Calculated properties

fcc elemental gallium | r2SCAN+rVV10 | energy of formation 0.1 eV/atom
Al2GeO4F2 in Pnma | hybrid DFT (HSE06) | energy of formation -2.9 eV/atom
Sb3S4Cl in C2/m | hybrid DFT (HSE06) | energy of formation -0.3 eV/atom
Ba2CrNbO6 in P6_3/mmc | DFT (r2SCAN) | energy of formation -3.1 eV/atom
Sr5Mo2N7 in P-1 | r2SCAN+rVV10 | energy of formation -1.2 eV/atom
Hg2Ge2AsP3 in Cmm2 | HSE06+D3 | energy of formation 0.1 eV/atom
Fe13Co2 in C2/m | DFT (r2SCAN) | energy of formation -0.1 eV/atom
C14 HfFe2 | DFT (r2SCAN) | energy of formation -0.3 eV/atom
Bi2ZnO5 in Pbca | DFT (r2SCAN) | energy of formation -1.2 eV/atom
dimolybdenum trioxide in R-3c | DFT (r2SCAN) | energy of formation -1.9 eV/atom
LaPd2In in P6_3/mmc | DFT (r2SCAN) | energy of formation -0.9 eV/atom
In2Ga3As3S3 in Pmm2 | r2SCAN+rVV10 | energy of formation -0.6 eV/atom